DFT results

At the DFT (r2SCAN) level, neutral Va(Cu) (site 1 of 3) in Cu3Zn in C2/m, #12 (32-atom cell) shows an avg. 1NN radial relaxation around the defect (+ outward, − inward) of -0.025 Å and a max. displacement of host atoms of 0.055 Å.
At the DFT (r2SCAN) level, neutral Va(Fe) in Ba2FeO6Ti in Fm-3m, #225 (40-atom cell) shows an avg. 1NN radial relaxation around the defect (+ outward, − inward) of 0.182 Å and a max. displacement of host atoms of 0.182 Å.